At the r2SCAN-D4/SMD//B3LYP-D4 level, aqueous HF-assisted peracetic acid oxidation of the Si-Si bond of Si(SiH3)3-SiH3, a cluster model for silicon (3 more explicit waters, c(etchant) = 1 mol/L, etchant preassembled, oxidation in multiple steps) (remark: this method missed its lab check) shows a free energy of the pre-reaction complex with respect to the isolated reactants at 25 °C of 27.2 kJ mol⁻¹, a ΔG_TS1 referenced to the separate reactants (Si–O bond making and H transfer, T = 25 °C) of 97.3 kJ mol⁻¹, a free energy of the intermediate before bond cleavage with respect to the isolated reactants at 25 °C of 90.0 kJ mol⁻¹, a Gibbs free energy of TS2 (Si–O formation, Si–Si and O–O cleavage, H transfer) relative to the separated reactants at 25 °C of 82.2 kJ mol⁻¹ and a ΔG(separated reactants → product complex) at 25 °C of -427.3 kJ mol⁻¹. At the r2SCAN+rVV10 level, Ti_Co at the CoSi2(111) (Si-terminated)/bilayer-graphene coincidence interface (substituting for Co 0.5 Å from the interface plane, one solute atom per 1.10 nm², matched at 3:7 surface cells, rotated by 10.9°, graphene strained by 0.1% and 0.1%) (remark: not checked against measurements; an idealized interface, with no sites tried inside the graphene; the boundary rebuilt around the solute; the solute relaxes over 1 Å off that site) shows a segregation energy from its most stable form, off the lattice sites beside an empty Co site, in bulk CoSi2 (negative if bound) of -1.27 eV. According to rev-vdW-DF2, the band of the torsion of OH bonded to Si (2 modes per cell) at the reacting site before the step O-H* + MoO2Cl2 → O-MoO2Cl* + HCl on Si(111), with one OH on each top Si atom (1.2 nm² cell) (remark: an idealized termination; less sure, as it couples to atoms that were held) has a harmonic freq. (intensity-weighted avg.) of 332 cm^-1. At the LAK on r2SCAN geometries level, an In atom (bonded to 5 O at 2.08 to 2.28 Å) in amorphous indium gallium zinc oxide with an atomic ratio of In:Ga:Zn = 3:2:1 (quenched sample no. 3, free of defects) (remark: such values missed their lab check, which had only other elements; a learned potential made the glass; the sign means little, as η is near 1) shows a ¹¹⁵In quadrupolar coupling constant C_Q of 98 MHz.